According to r²SCAN, Hf6PdSb2 (P-62m) has a mean Bader basin volume (Hf) of 17.8 Å³, a mean Bader basin volume (Pd) of 24.5 Å³ and a mean Bader basin volume (Sb) of 29.4 Å³. At the r2SCAN+rVV10 level, Bi4Po3Se3 (Cm) shows a mean Bader basin volume (Bi) of 26.7 Å³, a mean Bader basin volume (Po) of 41.8 Å³ and a mean Bader basin volume (Se) of 32.2 Å³. At the r2SCAN+rVV10 level, C6H4O2NI (P21) shows a mean Bader basin volume (C) of 10.8 Å³, a mean Bader basin volume (H) of 6.0 Å³, a mean Bader basin volume (O) of 15.4 Å³, a mean Bader basin volume (N) of 6.6 Å³ and a mean Bader basin volume (I) of 45.8 Å³. At the r²SCAN level, lanthanum aluminate (LaAlO3) (P-1) shows a mean Bader basin volume (La) of 18.7 Å³, a mean Bader basin volume (Al) of 3.5 Å³ and a mean Bader basin volume (O) of 15.8 Å³. According to r²SCAN, NbNi2P2 (P-3m1) has a mean Bader basin volume (Nb) of 13.2 Å³, a mean Bader basin volume (Ni) of 11.1 Å³ and a mean Bader basin volume (P) of 15.9 Å³. At the r²SCAN level, Bi4MnS7 (C2/m) shows a mean Bader basin volume (Bi) of 22.5 Å³, a mean Bader basin volume (Mn) of 12.3 Å³ and a mean Bader basin volume (S) of 27.9 Å³. At the r²SCAN level, Fe6Zn2B (Fm-3m) shows a mean Bader basin volume (Fe) of 11.7 Å³, a mean Bader basin volume (Zn) of 12.8 Å³ and a mean Bader basin volume (B) of 8.8 Å³. At the r2SCAN+rVV10 level, K3NaCe2S6 (C2/m) shows a mean Bader basin volume (K) of 21.1 Å³, a mean Bader basin volume (Na) of 9.6 Å³, a mean Bader basin volume (Ce) of 18.6 Å³ and a mean Bader basin volume (S) of 34.6 Å³. According to r²SCAN, Ti4MoN4 (I4/m) has a mean Bader basin volume (Ti) of 8.5 Å³, a mean Bader basin volume (Mo) of 17.0 Å³ and a mean Bader basin volume (N) of 10.7 Å³. According to r2SCAN+rVV10, SrGdAuSe3 (Cmcm) has a mean Bader basin volume (Sr) of 19.3 Å³, a mean Bader basin volume (Gd) of 17.0 Å³, a mean Bader basin volume (Au) of 23.4 Å³ and a mean Bader basin volume (Se) of 30.7 Å³. According to r²SCAN, NbMnIr6 (P-6m2) has a mean Bader basin volume (Nb) of 10.9 Å³, a mean Bader basin volume (Mn) of 9.2 Å³ and a mean Bader basin volume (Ir) of 15.9 Å³. According to r²SCAN, YbNbF7 (P21/m) has a mean Bader basin volume (Yb) of 12.8 Å³, a mean Bader basin volume (Nb) of 9.5 Å³ and a mean Bader basin volume (F) of 15.4 Å³. At the r²SCAN level, Li2Mg3Au2Cd (P-4m2) shows a mean Bader basin volume (Li) of 3.8 Å³, a mean Bader basin volume (Mg) of 7.2 Å³, a mean Bader basin volume (Au) of 43.0 Å³ and a mean Bader basin volume (Cd) of 24.7 Å³. According to r²SCAN, Ta2GeC (P63/mmc) has a mean Bader basin volume (Ta) of 12.9 Å³, a mean Bader basin volume (Ge) of 19.3 Å³ and a mean Bader basin volume (C) of 11.5 Å³. According to r²SCAN, SrTcPH (P4/nmm) has a mean Bader basin volume (Sr) of 18.3 Å³, a mean Bader basin volume (Tc) of 16.8 Å³, a mean Bader basin volume (P) of 22.7 Å³ and a mean Bader basin volume (H) of 11.7 Å³. According to r²SCAN, TiIrGe (Pnma) has a mean Bader basin volume (Ti) of 10.2 Å³, a mean Bader basin volume (Ir) of 20.7 Å³ and a mean Bader basin volume (Ge) of 14.8 Å³.